First-principles data

crystal & symmetry & theory & result \\
\hline
Pd$_{3}$Al$_{4}$ & Cmmm & r2SCAN & crystal density 6.63 g/cm³; cohesive energy 4.56 eV atom⁻¹; DOS at E$_{F}$ 0.316 per eV per atom \\
CsPt2Sn & P63/mmc & r2SCAN & crystal density 8.78 g/cm³; ΔE vs. competing phases 52 meV atom⁻¹; cohesive energy 4.21 eV atom⁻¹; DOS at E$_{F}$ 0.32 per eV per atom \\
Nb4Ni14PbSb2 & I4/mmm & r2SCAN & crystal density 9.00 g/cm³; ΔE vs. competing phases 60 meV atom⁻¹; cohesive energy 4.91 eV atom⁻¹; DOS at E$_{F}$ 0.51 per eV per atom \\
VReFeSi & F$\bar{4}$3m & r2SCAN & crystal density 10.91 g/cm³; ΔE vs. competing phases 73 meV atom⁻¹; cohesive energy 5.72 eV atom⁻¹ \\